Y₂PdAu₃Ga₄ (space group #115), on the lattice of Y2PdCu3Ga4
functional: DFT-r2SCAN
density of states N(E) averaged over approximately E_F ± 0.2 eV: 0.414 states/eV per atom

Y₄Ir₃Au (space group #123), +3% uniaxial strain along [100], other dimensions held
functional: DFT-r2SCAN
remark: doubtful
density of states N(E) averaged over approximately E_F ± 0.2 eV: 0.454 states/eV per atom

HfFeBC (space group P4/nmm), +3% biaxial strain in the (001) plane
functional: DFT-PBEsol
remark: not the ground state
density of states N(E) averaged over approximately E_F ± 0.2 eV: 0.392 states/eV per atom
spin polarization near the Fermi level: -56.01 %
highest spin magnetic moment among all atomic sites: 1.356 μ_B
MAE (positive for easy axis): 0.061 meV/atom
K_u: 0.916 MJ/m³
orbital moment of the most magnetic element: 0.049 μ_B

W2CoB2 (space group P4/mbm)
functional: PBEsol+SOC
density of states N(E) averaged over approximately E_F ± 0.2 eV: 0.647 states/eV per atom

NbCo4Mo5 (space group P4/mmm)
functional: DFT-PBEsol
remark: doubtful: the cells may be in different spin or electronic states, so their differences needn't come from the stated change
density of states N(E) averaged over approximately E_F ± 0.2 eV: 1.265 states/eV per atom
spin polarization near the Fermi level: -5.40 %

CrCd₃ (space group #221)
functional: DFT-HSE06
remark: not the ground state
density of states N(E) averaged over approximately E_F ± 0.2 eV: 0.315 states/eV per atom
spin polarization near the Fermi level: -13.25 %
highest spin magnetic moment among all atomic sites: 4.056 μ_B

Ta₂In₃ (space group #83)
functional: DFT-r2SCAN
density of states N(E) averaged over approximately E_F ± 0.2 eV: 0.545 states/eV per atom
G_H: 47.25 GPa
Hill-averaged Young's modulus: 126.0 GPa
C11: 192.1 GPa
C12: 98.88 GPa
C13: 94.30 GPa

RuCo₈ (space group #139)
functional: TM
density of states N(E) averaged over approximately E_F ± 0.2 eV: 1.152 states/eV per atom
spin polarization near the Fermi level: -45.94 %
highest spin magnetic moment among all atomic sites: 1.710 μ_B

TaNiAgAl (space group F-43m)
functional: DFT-PBEsol
density of states N(E) averaged over approximately E_F ± 0.2 eV: 0.601 states/eV per atom
avg. Fermi velocity v_F: 3.025 10⁵ m/s

RhCo₃ (space group #187)
functional: rVV10
density of states N(E) averaged over approximately E_F ± 0.2 eV: 1.049 states/eV per atom
avg. Fermi velocity v_F: 3.097 10⁵ m/s
spin polarization near the Fermi level: -43.40 %
highest spin magnetic moment among all atomic sites: 1.816 μ_B

Ru₄PtGa₅ (space group #123)
functional: DFT-HSE06
density of states N(E) averaged over approximately E_F ± 0.2 eV: 0.423 states/eV per atom

MnFe₂Pt₂Ni (space group #123)
functional: DFT-r2SCAN
remark: not the ground state
density of states N(E) averaged over approximately E_F ± 0.2 eV: 0.749 states/eV per atom
spin polarization near the Fermi level: -61.08 %
highest spin magnetic moment among all atomic sites: 3.989 μ_B